Compound	Symmetry	Method	Atomic volume [Å³/atom]
Ba1 Ni1 O2 S2 Sr2	P1	r²SCAN	23.2